Relaxed structures from a DFT study of these cases:
- C on Si's site with added F near the interface of SiO2 on the polar faces of 4H-SiC
- C on Si's site near the interface of SiO2 on the polar faces of 4H-SiC

They can include metastable forms and reference structures, such as a clean host or a free molecule. Learned potentials proposed many of the starting structures, and made any amorphous part.

A periodic cell (C92FH8O63Si119, net moment 1 μB), relaxed in r2SCAN:
283
Lattice="11.0972 0 0 -0.4268 11.089 0 -0.8096 0.6209 25.9901" pbc="T T T"
C 4.059 4.625 0.509
C 3.169 7.612 0.626
C 7.962 1.027 0.74
C 4.926 1.627 0.661
C 0.973 5.288 0.732
C 6.157 6.849 0.702
C 8.274 9.014 0.699
C 10.852 0.097 0.763
C 1.888 2.369 0.764
C 10.017 3.036 0.787
C 7.034 3.876 0.778
C 9.185 6.053 0.816
C 0.184 8.275 0.805
C 5.305 9.804 0.784
C 2.318 10.546 0.761
Si 3.625 2.89 1.245
Si 2.755 5.842 1.176
Si 5.739 5.116 1.296
Si 4.878 8.072 1.334
Si 1.897 8.805 1.345
Si 7.035 10.306 1.275
Si 1.461 0.647 1.38
Si 6.596 2.162 1.351
Si 0.608 3.565 1.386
Si 8.739 4.303 1.391
Si -0.224 6.572 1.438
Si 7.854 7.307 1.352
Si 9.983 9.485 1.377
Si 4.034 11.029 1.366
Si 9.635 1.349 1.497
C 2.757 5.83 3.131
C 6.598 2.136 3.24
C 3.625 2.887 3.172
C 5.734 5.097 3.199
C 7.879 7.303 3.237
C 4.883 8.056 3.221
C 1.91 8.791 3.235
C 7.037 10.294 3.196
C 4.038 11.02 3.245
C 1.472 0.653 3.261
C 9.607 1.37 3.332
C 0.625 3.595 3.265
C 8.74 4.341 3.264
C -0.217 6.558 3.293
C 10.002 9.504 3.261
Si 2.347 4.114 3.828
Si 4.457 6.325 3.832
Si 6.597 8.552 3.844
Si 6.175 0.411 3.864
Si 3.189 1.164 3.859
Si 0.215 1.88 3.921
Si 8.304 2.615 3.891
Si 5.317 3.375 3.851
Si 10.451 4.829 3.892
Si 7.443 5.579 3.861
Si 1.503 7.058 3.855
Si 9.583 7.787 3.896
Si 3.613 9.29 3.872
Si 0.622 10.011 3.881
Si 8.729 10.733 3.903
C 2.355 4.115 5.741
C 4.469 6.326 5.74
C 6.6 8.542 5.748
C 6.176 0.397 5.756
C 3.191 1.159 5.761
C 0.207 1.882 5.795
C 8.305 2.612 5.769
C 5.325 3.371 5.757
C 10.455 4.834 5.769
C 7.453 5.577 5.755
C 1.505 7.06 5.75
C 9.586 7.787 5.784
C 3.62 9.284 5.77
C 0.626 10.014 5.776
C 8.727 10.734 5.786
Si 1.488 0.655 6.405
Si 9.585 1.376 6.388
Si 6.594 2.118 6.378
Si 3.624 2.88 6.392
Si 0.651 3.615 6.382
Si 8.742 4.34 6.372
Si 5.748 5.103 6.39
Si 2.777 5.835 6.393
Si -0.204 6.563 6.373
Si 7.865 7.302 6.393
Si 4.9 8.044 6.389
Si 1.915 8.786 6.393
Si 10.016 9.512 6.406
Si 7.017 10.255 6.408
Si 4.042 11.011 6.394
C 8.755 4.331 8.244
C -0.19 6.568 8.245
C 1.484 0.661 8.294
C 9.584 1.367 8.259
C 6.592 2.101 8.255
C 3.63 2.875 8.29
C 0.664 3.617 8.259
C 5.757 5.107 8.291
C 2.786 5.843 8.297
C 7.863 7.298 8.285
C 4.905 8.042 8.291
C 1.915 8.793 8.28
C 10.019 9.513 8.291
C 7.01 10.249 8.306
C 4.036 11.01 8.289
Si 10.063 3.079 8.848
Si 7.025 3.823 8.838
Si 9.194 6.082 8.83
Si 7.878 0.886 8.916
Si 4.896 1.635 8.945
Si 1.927 2.39 8.926
Si 4.061 4.596 8.93
Si 1.081 5.338 8.909
Si 3.209 7.586 8.929
Si 0.215 8.286 8.91
Si 8.305 9.014 8.919
Si 5.285 9.757 8.938
Si 2.332 10.519 8.923
Si -0.657 11.245 8.911
Si 6.16 6.832 9.013
C 10.098 3.046 10.706
C 7.06 3.753 10.676
C 9.254 6.051 10.668
C 7.868 0.838 10.82
C 1.937 2.4 10.83
C 4.097 4.598 10.828
C 1.132 5.349 10.81
C 3.297 7.691 10.845
C 0.223 8.28 10.808
C 8.305 8.984 10.806
C 2.312 10.539 10.815
C -0.661 11.243 10.801
C 4.896 1.629 10.88
C 5.184 9.668 10.853
C 6.263 6.732 11.009
Si 8.791 4.297 11.103
Si 1.466 0.678 11.415
Si 5.867 4.967 11.392
Si 2.857 5.891 11.429
Si -0.187 6.535 11.406
Si 8.003 7.21 11.406
C 4.557 8.377 11.448
Si 10.019 9.512 11.4
Si 6.97 10.18 11.42
Si 9.59 1.375 11.451
Si 6.633 2.095 11.464
Si 3.627 2.898 11.504
Si 0.651 3.616 11.451
Si 1.915 8.829 11.453
Si 3.992 10.987 11.507
C 5.448 7.52 12.276
C 8.812 4.268 12.826
C 5.931 4.912 13.238
C 1.468 0.683 13.273
C 2.861 5.882 13.313
C -0.193 6.5 13.311
C 8.065 7.161 13.27
C 1.881 8.827 13.349
C 10.011 9.522 13.265
C 6.993 10.209 13.284
C 9.594 1.4 13.428
C 6.653 2.096 13.41
C 0.615 3.615 13.399
C 3.982 11.026 13.44
C 3.608 2.937 13.471
Si 4.704 6.215 13.629
Si 6.74 8.386 13.711
Si 7.716 5.36 13.791
Si 8.395 2.822 13.889
Si 10.255 4.756 13.855
Si 1.5 7.065 13.897
Si 9.683 7.762 13.876
Si 0.563 10.068 13.905
Si 8.702 10.722 13.916
Si 6.175 0.364 13.977
Si 3.135 1.204 13.974
Si 0.224 1.876 13.994
Si 5.395 3.343 13.991
Si 2.291 4.226 14.029
Si 3.337 9.473 14.281
F 4.684 8.556 14.38
C 8.778 4.351 15.153
O 4.929 6.242 15.305
H 1.348 7.125 15.337
O 6.983 8.419 15.397
O 9.581 7.921 15.502
O 0.545 10.28 15.545
O 8.65 10.452 15.539
O 2.907 1.063 15.602
O 5.518 3.652 15.61
O 1.989 4.565 15.631
O 5.643 11.445 15.594
O 0.404 1.718 15.666
O 2.981 9.272 15.872
Si 8.407 8.917 16.056
Si 1.48 0.585 16.242
H 8.751 4.402 16.238
Si 5.23 5.053 16.392
Si 6.212 0.722 17.147
H 10.356 1.798 17.085
Si 2.397 5.244 17.058
O 2.367 6.861 17.09
Si 2.942 8.37 17.235
O 7.413 1.786 17.32
O 3.915 4.78 17.297
O 6.296 5.416 17.558
O 8.582 8.907 17.638
O 4.844 1.401 17.71
O 1.632 0.435 17.837
O 4.466 8.265 17.757
O 9.981 1.55 17.942
O 6.089 10.405 17.902
O 1.536 4.663 18.297
O 1.992 9.099 18.315
Si 8.571 2.167 18.385
O 8.69 3.791 18.51
O 8.897 6.505 18.711
Si 5.511 9.096 18.662
Si 8.295 7.997 18.931
Si 1.408 10.423 19.037
Si 4.547 2.244 19.068
Si 5.858 5.088 19.131
O 6.681 8.07 19.11
O 2.993 2.67 19.203
O 5.497 3.516 19.211
Si 8.653 5.092 19.479
Si 1.891 3.768 19.614
H 4.783 5.942 19.624
O -0.023 10.176 19.721
O 8.142 1.472 19.785
O 4.734 9.619 19.965
O 0.522 3.074 20.139
O 7.161 5.243 20.088
O 8.991 8.648 20.223
O 2.438 10.827 20.243
O 4.959 1.247 20.268
O 9.747 4.889 20.645
Si 4.013 10.866 20.679
Si 10.01 9.729 20.845
O 2.447 4.688 20.86
Si 8.638 1.21 21.296
Si -0.52 3.638 21.263
O 9.154 10.985 21.391
O 9.549 2.49 21.71
O 1.049 6.726 21.743
O -0.297 9.016 22.068
O 7.319 1.034 22.236
Si 1.658 5.276 22.159
O 4.506 10.752 22.217
O 0.414 4.244 22.463
Si 0.175 7.644 22.753
Si 5.618 11.564 23.087
O 9.964 6.779 23.204
O 2.531 5.534 23.5
O 5.226 1.579 23.899
O 1.127 7.935 24.038
O 8.841 4.446 24.105
O 4.065 3.694 24.222
O 9.774 2.018 24.314
O 5.079 5.974 24.317
O 3.932 8.164 24.269
O 6.675 8.232 24.284
O 2.401 10.11 24.34
O 8.709 10.361 24.339
O 6.165 10.637 24.277
O 0.001 11.212 24.336
O 2.611 1.574 24.376
Si 9.596 5.864 24.477
Si 3.666 5.177 24.608
Si 4.053 2.208 24.775
Si 5.319 7.498 24.824
Si 2.438 8.552 24.765
Si 7.313 9.66 24.833
Si 1.499 11.304 24.909
Si 9.635 11.611 24.887
Si 8.808 3.106 25.049
O 7.46 2.118 25.332
O -0.085 5.658 25.289
O 8.553 6.751 25.357
H 1.001 3.003 25.658
H 6.255 4.483 25.674
H -0.643 8.849 25.7
H 4.465 10.437 25.681

A periodic cell (C92FH8O63Si119, charge -1), relaxed in r2SCAN:
283
Lattice="11.0972 0 0 -0.4268 11.089 0 -0.8096 0.6209 25.9901" pbc="T T T"
C 4.059 4.631 0.49
C 4.929 1.632 0.632
C 3.17 7.62 0.614
C 10.848 0.105 0.749
C 7.96 1.037 0.72
C 1.884 2.378 0.743
C 0.97 5.296 0.713
C 6.157 6.858 0.683
C 8.274 9.021 0.687
C 2.316 10.555 0.742
C 10.012 3.046 0.771
C 7.033 3.884 0.76
C 9.181 6.06 0.801
C 0.18 8.283 0.786
C 5.302 9.812 0.765
Si 3.623 2.894 1.221
Si 2.751 5.848 1.157
Si 6.595 2.17 1.334
Si 5.738 5.124 1.279
Si 7.853 7.315 1.339
Si 4.877 8.081 1.318
Si 1.893 8.812 1.327
Si 7.032 10.317 1.256
Si 4.032 11.039 1.346
Si 1.457 0.657 1.365
Si 0.604 3.574 1.372
Si 8.736 4.311 1.379
Si -0.227 6.579 1.423
Si 9.981 9.493 1.365
Si 9.631 1.359 1.482
C 3.619 2.893 3.146
C 2.747 5.836 3.108
C 1.467 0.664 3.243
C 6.594 2.145 3.219
C 0.617 3.603 3.249
C 8.735 4.349 3.249
C 5.729 5.104 3.176
C 7.876 7.312 3.217
C 4.878 8.066 3.197
C 1.902 8.799 3.212
C 9.999 9.515 3.244
C 7.034 10.308 3.173
C 4.034 11.032 3.222
C 9.601 1.382 3.316
C -0.223 6.565 3.274
Si 6.171 0.424 3.849
Si 3.183 1.173 3.843
Si 5.309 3.379 3.83
Si 2.339 4.119 3.811
Si 7.438 5.588 3.844
Si 4.447 6.332 3.804
Si 1.495 7.066 3.84
Si 6.594 8.566 3.82
Si 3.604 9.303 3.844
Si 0.208 1.89 3.912
Si 8.297 2.627 3.883
Si 10.444 4.838 3.885
Si 9.581 7.798 3.879
Si 0.619 10.021 3.866
Si 8.725 10.746 3.889
C 6.171 0.412 5.74
C 3.183 1.168 5.742
C 5.313 3.371 5.727
C 2.342 4.117 5.721
C 7.442 5.59 5.731
C 4.452 6.332 5.699
C 1.492 7.067 5.734
C 6.594 8.561 5.712
C 3.605 9.3 5.729
C 0.199 1.891 5.785
C 8.297 2.626 5.761
C 10.442 4.844 5.761
C 9.584 7.801 5.758
C 0.624 10.025 5.755
C 8.725 10.749 5.768
Si 5.729 5.102 6.347
Si 4.884 8.06 6.327
Si 1.482 0.663 6.397
Si 9.577 1.389 6.389
Si 6.587 2.132 6.378
Si 3.614 2.885 6.38
Si 0.638 3.623 6.381
Si 8.726 4.357 6.374
Si 2.763 5.836 6.37
Si -0.22 6.573 6.373
Si 7.863 7.322 6.36
Si 1.909 8.794 6.375
Si 10.016 9.527 6.391
Si 7.015 10.271 6.392
Si 4.036 11.021 6.375
C 8.729 4.358 8.246
C 5.724 5.104 8.222
C -0.217 6.579 8.246
C 7.856 7.33 8.232
C 4.882 8.056 8.192
C 1.481 0.666 8.282
C 9.574 1.386 8.258
C 6.583 2.124 8.258
C 3.616 2.876 8.277
C 0.644 3.626 8.256
C 2.761 5.834 8.267
C 1.912 8.794 8.264
C 10.026 9.532 8.261
C 7.012 10.27 8.281
C 4.034 11.015 8.264
Si 6.991 3.862 8.845
Si 9.152 6.118 8.849
Si 7.868 0.905 8.933
Si 4.888 1.636 8.939
Si 1.911 2.396 8.924
Si 10.035 3.105 8.859
Si 4.038 4.597 8.916
Si 1.053 5.348 8.914
Si 6.139 6.834 8.857
Si 3.206 7.565 8.87
Si 0.208 8.297 8.905
Si 8.316 9.046 8.903
Si 5.294 9.755 8.888
Si 2.334 10.521 8.914
Si -0.661 11.261 8.911
C 10.048 3.099 10.717
C 6.969 3.886 10.696
C 9.127 6.139 10.695
C 5.97 6.926 10.747
C 7.853 0.896 10.835
C 1.911 2.405 10.825
C 4.037 4.576 10.821
C 1.074 5.368 10.818
C 3.37 7.608 10.803
C 0.25 8.286 10.794
C 8.372 9.059 10.759
C 5.197 9.578 10.784
C 2.318 10.528 10.8
C -0.658 11.276 10.798
C 4.894 1.598 10.863
Si 8.726 4.372 11.125
C 4.823 8.027 11.081
Si 1.472 0.676 11.415
Si 5.733 5.141 11.409
Si -0.263 6.57 11.415
Si 1.964 8.8 11.43
Si 10.046 9.539 11.405
Si 9.579 1.41 11.46
Si 6.607 2.163 11.459
Si 3.61 2.87 11.502
Si 0.617 3.629 11.459
Si 2.82 5.855 11.457
Si 7.809 7.357 11.468
Si 6.996 10.189 11.511
Si 4.021 10.921 11.491
F 6.648 8.542 12.238
C 8.759 4.33 12.848
C 1.494 0.675 13.269
C 5.828 5.105 13.298
C -0.244 6.526 13.318
C 1.912 8.793 13.304
C 10.029 9.55 13.279
C 9.62 1.459 13.43
C 6.629 2.198 13.383
C 0.594 3.628 13.409
C 2.819 5.863 13.353
C 7.976 7.194 13.446
C 4.038 10.972 13.415
C 3.6 2.916 13.458
C 7.055 10.382 13.467
C 4.901 8.066 13.749
Si 8.381 2.863 13.89
Si 10.22 4.782 13.865
Si 7.672 5.413 13.861
Si 1.462 7.067 13.895
Si 9.643 7.796 13.912
Si 0.632 10.037 13.886
Si 6.18 0.465 14.005
Si 3.184 1.142 13.963
Si 0.251 1.879 13.994
Si 5.362 3.424 13.961
Si 2.275 4.201 14.032
Si 4.569 6.321 13.99
Si 8.763 10.806 13.976
Si 6.693 8.54 14.079
Si 3.565 9.22 14.12
C 8.756 4.343 15.175
H 1.321 7.129 15.345
O 9.661 7.993 15.544
O 0.675 10.22 15.533
O 5.985 0.525 15.62
O 2.97 1.039 15.599
O 5.516 3.562 15.608
O 4.746 6.059 15.623
O 8.849 10.564 15.615
O 0.448 1.668 15.663
O 2.024 4.484 15.657
O 7.097 8.606 15.725
O 3.198 9.052 15.751
Si 1.548 0.544 16.221
Si 8.601 9.054 16.189
H 8.751 4.364 16.262
Si 5.172 4.821 16.562
H 10.382 1.747 17.066
Si 2.412 5.113 17.107
O 2.466 6.729 17.142
Si 6.194 0.817 17.171
Si 3.043 8.255 17.157
O 7.439 1.835 17.339
O 3.864 4.487 17.463
O 6.265 5.19 17.695
O 4.878 1.542 17.801
O 4.529 8.215 17.791
O 8.868 9.018 17.767
O 1.246 11.479 17.827
O 10.02 1.573 17.949
O 6.05 10.474 17.892
O 2.041 9.042 18.168
O 1.48 4.564 18.321
Si 8.611 2.184 18.392
O 8.729 3.803 18.566
Si 5.576 9.106 18.62
O 8.947 6.518 18.732
Si 8.411 8.037 18.957
O 6.798 8.122 19.009
Si 1.463 10.321 18.967
Si 4.524 2.245 19.216
O 2.948 2.581 19.345
Si 5.859 5.052 19.293
Si 8.686 5.117 19.512
O 5.419 3.524 19.565
Si 1.846 3.708 19.659
H 4.832 6.001 19.715
O 0.041 10.069 19.686
O 8.17 1.464 19.78
O 4.859 9.559 19.99
O 0.482 3.026 20.211
O 7.211 5.267 20.164
O 2.496 10.666 20.195
O 4.952 1.165 20.333
O 9.026 8.616 20.329
O 9.777 4.919 20.685
Si 4.051 10.757 20.684
Si 10.075 9.726 20.849
O 2.404 4.672 20.874
Si 8.656 1.194 21.288
Si -0.548 3.639 21.313
O 9.248 11.022 21.356
O 9.485 2.517 21.747
O 1.041 6.724 21.754
O -0.235 9.056 22.101
O 7.333 0.948 22.211
Si 1.636 5.27 22.173
O 4.515 10.649 22.239
O 0.394 4.245 22.512
Si 0.184 7.656 22.761
Si 5.614 11.522 23.065
O 9.955 6.81 23.2
O 2.529 5.53 23.5
O 5.212 1.57 23.83
O 8.832 4.459 24.087
O 1.133 7.918 24.053
O 4.091 3.7 24.205
O 9.77 2.03 24.31
O 5.08 5.986 24.297
O 3.933 8.176 24.256
O 6.673 8.247 24.262
O 2.387 10.113 24.322
O 8.708 10.372 24.322
O 6.162 10.658 24.305
O -0.003 11.231 24.321
O 2.614 1.581 24.354
Si 9.587 5.878 24.461
Si 3.674 5.179 24.595
Si 4.065 2.206 24.741
Si 5.32 7.51 24.807
Si 2.44 8.558 24.759
Si 7.314 9.669 24.826
Si 1.496 11.314 24.892
Si 9.632 11.622 24.877
Si 8.799 3.121 25.034
O 7.446 2.139 25.311
O -0.097 5.662 25.273
O 8.54 6.758 25.342
H 0.991 3.011 25.638
H 6.257 4.492 25.656
H -0.652 8.856 25.681
H 4.461 10.444 25.663

A periodic cell (C92FH8O63Si119, charge -1), relaxed in r2SCAN:
283
Lattice="11.0972 0 0 -0.4268 11.089 0 -0.8096 0.6209 25.9901" pbc="T T T"
C 4.053 4.623 0.514
C 3.162 7.613 0.634
C 7.953 1.029 0.747
C 4.926 1.621 0.656
C 0.966 5.29 0.739
C 6.149 6.85 0.71
C 8.265 9.018 0.704
C 10.844 0.099 0.769
C 1.881 2.369 0.769
C 10.008 3.038 0.792
C 7.025 3.877 0.788
C 9.177 6.056 0.822
C 0.176 8.277 0.812
C 5.298 9.803 0.79
C 2.311 10.547 0.766
Si 3.62 2.886 1.248
Si 2.748 5.841 1.185
Si 5.731 5.117 1.308
Si 4.869 8.073 1.346
Si 7.025 10.308 1.286
Si 1.453 0.648 1.39
Si 6.588 2.163 1.362
Si 0.6 3.566 1.394
Si 8.731 4.306 1.4
Si -0.232 6.574 1.448
Si 7.845 7.31 1.362
Si 1.889 8.806 1.356
Si 9.974 9.487 1.387
Si 4.027 11.029 1.374
Si 9.627 1.351 1.504
C 2.748 5.832 3.138
C 6.587 2.137 3.247
C 3.616 2.887 3.175
C 5.723 5.1 3.208
C 7.868 7.306 3.244
C 4.872 8.059 3.23
C 1.9 8.793 3.243
C 7.026 10.296 3.203
C 1.462 0.655 3.268
C 9.596 1.373 3.337
C 0.615 3.596 3.269
C 8.729 4.344 3.271
C -0.228 6.561 3.299
C 9.991 9.507 3.269
C 4.028 11.021 3.252
Si 2.337 4.116 3.838
Si 4.446 6.329 3.847
Si 6.164 0.413 3.878
Si 3.18 1.165 3.872
Si 0.204 1.882 3.931
Si 8.293 2.618 3.901
Si 5.306 3.378 3.864
Si 10.441 4.831 3.902
Si 7.432 5.582 3.873
Si 1.493 7.06 3.868
Si 9.571 7.79 3.908
Si 6.585 8.555 3.86
Si 3.602 9.292 3.887
Si 0.612 10.012 3.895
Si 8.716 10.736 3.915
C 2.342 4.12 5.747
C 6.163 0.4 5.766
C 3.18 1.161 5.771
C 0.194 1.885 5.801
C 8.293 2.616 5.775
C 5.312 3.376 5.765
C 10.441 4.836 5.774
C 7.439 5.581 5.764
C 4.455 6.331 5.751
C 1.491 7.063 5.759
C 9.57 7.79 5.791
C 6.584 8.546 5.76
C 3.606 9.287 5.781
C 0.613 10.016 5.785
C 8.71 10.738 5.794
Si 1.474 0.657 6.417
Si 9.571 1.379 6.401
Si 6.582 2.121 6.391
Si 3.61 2.884 6.404
Si 0.639 3.618 6.394
Si 8.728 4.345 6.384
Si 5.733 5.109 6.408
Si 2.764 5.841 6.413
Si -0.219 6.565 6.385
Si 7.849 7.306 6.412
Si 4.885 8.049 6.415
Si 1.903 8.787 6.414
Si 9.999 9.517 6.418
Si 7 10.257 6.431
Si 4.031 11.011 6.417
C 8.74 4.337 8.249
C -0.21 6.569 8.249
C 1.468 0.665 8.297
C 9.567 1.372 8.266
C 6.579 2.106 8.26
C 3.614 2.881 8.293
C 0.649 3.621 8.264
C 5.74 5.115 8.302
C 2.771 5.852 8.312
C 7.842 7.304 8.297
C 4.889 8.046 8.309
C 1.902 8.792 8.296
C 9.998 9.52 8.293
C 6.989 10.25 8.325
C 4.025 11.009 8.306
Si 7.008 3.83 8.847
Si 9.171 6.089 8.845
Si 7.862 0.887 8.933
Si 1.912 2.394 8.936
Si 10.047 3.084 8.858
Si 4.044 4.603 8.946
Si 1.066 5.343 8.922
Si 0.19 8.289 8.912
Si 8.285 9.019 8.942
Si 2.317 10.523 8.935
Si -0.673 11.249 8.922
Si 4.881 1.644 8.952
Si 3.205 7.593 8.985
Si 5.268 9.748 8.997
Si 6.138 6.842 9.05
C 10.082 3.053 10.711
C 7.043 3.766 10.679
C 9.22 6.061 10.68
C 7.855 0.845 10.831
C 1.921 2.404 10.836
C 4.076 4.61 10.838
C 1.11 5.352 10.818
C 0.172 8.282 10.787
C 8.281 8.991 10.824
C 2.295 10.541 10.813
C -0.677 11.248 10.806
C 4.879 1.656 10.867
C 3.253 7.695 10.895
C 5.167 9.691 10.909
C 6.224 6.758 11.031
Si 8.772 4.305 11.11
Si 1.457 0.675 11.425
Si 5.85 4.985 11.398
Si 2.835 5.906 11.448
Si -0.216 6.539 11.405
Si 7.965 7.222 11.441
Si 1.859 8.818 11.426
Si 9.994 9.517 11.411
Si 9.576 1.38 11.459
Si 6.617 2.106 11.462
Si 3.613 2.905 11.511
Si 0.636 3.62 11.459
Si 6.947 10.182 11.455
Si 3.989 11.012 11.493
C 4.42 8.477 11.742
C 5.429 7.529 12.313
C 8.8 4.271 12.831
C 5.924 4.904 13.241
C 1.468 0.674 13.281
C 2.85 5.876 13.334
C -0.216 6.493 13.299
C 8.039 7.171 13.314
C 1.801 8.806 13.283
C 10.005 9.529 13.271
C 7.009 10.217 13.316
C 9.593 1.407 13.429
C 6.65 2.102 13.399
C 0.608 3.613 13.405
C 3.997 11.046 13.392
C 3.599 2.924 13.474
Si 4.704 6.206 13.633
Si 7.707 5.365 13.801
Si 6.698 8.405 13.802
Si 8.387 2.823 13.888
Si 10.245 4.757 13.853
Si 1.471 7.07 13.886
Si 9.679 7.766 13.88
Si 3.496 9.301 13.875
Si 0.581 10.048 13.913
Si 8.711 10.729 13.924
Si 6.172 0.371 13.958
Si 3.148 1.168 13.979
Si 0.226 1.87 13.993
Si 5.386 3.335 13.982
Si 2.288 4.216 14.035
F 5.033 8.714 14.489
C 8.77 4.346 15.155
O 4.938 6.248 15.314
H 1.293 7.111 15.324
O 9.683 7.943 15.51
O 7.115 8.427 15.48
O 6.063 0.404 15.577
O 2.925 1.057 15.611
O 5.519 3.646 15.603
O 2.001 4.528 15.645
O 3.063 9.048 15.55
O 0.592 10.259 15.556
O 8.724 10.489 15.557
O 0.405 1.705 15.664
Si 8.529 8.95 16.085
Si 1.495 0.58 16.23
H 8.746 4.396 16.24
Si 5.24 5.043 16.385
Si 2.422 5.237 17.049
Si 3.02 8.364 17.01
Si 6.229 0.756 17.121
H 10.368 1.752 17.078
O 2.424 6.846 17.057
O 7.424 1.829 17.303
O 3.936 4.757 17.306
O 6.315 5.389 17.552
O 4.527 8.311 17.615
O 4.865 1.425 17.713
O 8.734 8.947 17.67
O 1.61 0.467 17.838
O 9.988 1.542 17.945
O 6.145 10.448 17.875
O 2.088 9.167 18.078
O 1.562 4.676 18.306
Si 8.584 2.176 18.371
O 8.72 3.796 18.515
Si 5.554 9.104 18.562
O 8.938 6.505 18.701
Si 8.347 8.005 18.909
Si 1.456 10.375 18.94
O 6.727 8.077 19.006
Si 4.56 2.245 19.078
Si 5.871 5.088 19.125
O 3.005 2.666 19.222
O 5.503 3.519 19.259
Si 8.673 5.101 19.473
Si 1.904 3.771 19.613
H 4.804 5.959 19.607
O 0.048 10.035 19.657
O 8.142 1.482 19.772
O 4.787 9.589 19.893
O 0.528 3.082 20.135
O 7.179 5.261 20.076
O 8.992 8.623 20.249
O 2.476 10.746 20.172
O 4.962 1.222 20.262
Si 4.047 10.814 20.622
O 9.75 4.892 20.658
Si 10.058 9.699 20.801
O 2.454 4.68 20.873
Si 8.666 1.19 21.266
Si -0.517 3.634 21.259
O 9.231 10.996 21.311
O 9.555 2.48 21.705
O 1.053 6.714 21.756
O -0.275 9.016 22.062
O 7.354 0.975 22.217
Si 1.659 5.262 22.168
O 4.541 10.691 22.167
O 0.414 4.232 22.469
Si 0.179 7.643 22.755
Si 5.623 11.532 23.049
O 9.963 6.785 23.21
O 2.528 5.511 23.514
O 5.205 1.554 23.838
O 1.127 7.932 24.045
O 8.833 4.45 24.11
O 4.098 3.69 24.233
O 9.757 2.02 24.321
O 5.074 5.978 24.323
O 3.926 8.168 24.277
O 6.668 8.234 24.293
O 2.391 10.113 24.345
O 8.702 10.364 24.341
O 6.156 10.638 24.276
O -0.006 11.224 24.342
O 2.61 1.577 24.379
Si 9.59 5.869 24.482
Si 3.67 5.168 24.618
Si 4.067 2.194 24.761
Si 5.311 7.501 24.834
Si 2.432 8.555 24.774
Si 7.304 9.665 24.839
Si 1.494 11.31 24.916
Si 9.627 11.615 24.895
Si 8.793 3.111 25.055
O 7.438 2.13 25.335
O -0.093 5.661 25.295
O 8.546 6.755 25.362
H 0.992 3.002 25.663
H 6.246 4.485 25.683
H -0.652 8.851 25.707
H 4.459 10.436 25.687
